amorphous InGaZnO4 with a low mass density of 5.53 g cm⁻³, In atom (neighbours O at 2.03, 2.14, 2.14 and 2.27 Å; H at 1.87 Å; nearest metal Zn at 3.19 Å; 1.87 Å from the defect) at an O vacancy holding one H (charge 0; as H on metal; the missing O was bonded to 2 In and 1 Zn; nearest metals Zn at 1.9 Å, In at 2.2 Å, In at 2.2 Å, In at 3.2 Å and Zn at 3.2 Å) | LAK on r²SCAN geometries (remark: a learned potential made the glass; it may ionize in a larger cell; this form is never the stable one in HSE06) | s-projected atomic spin population (PAW sphere): 0.005 electrons | p-projected spin density integrated over the atomic PAW sphere: 0.010 electrons | nd↑ − nd↓ in the atom's PAW sphere: 0.001 electrons